DFT results

optB88-vdW//rev-vdW-DF2 predicts that CH dissociation (CH* → C* + H*) on Mo(110) with atomic oxygen preadsorbed at 10.7 nm⁻² (A = 1.12 nm²) (remark: the same calculation in rev-vdW-DF2 missed its lab check on clean surfaces' barriers; the layer has a lower arrangement that the search missed; the layer rearranges into a higher form than its reference, and a lower one may exist) has an activation energy (E_a) relative to the adsorbed reactant state of 1.09 eV and a change in apparent activation energy relative to the clean surface, both measured from the gas phase of 0.40 eV.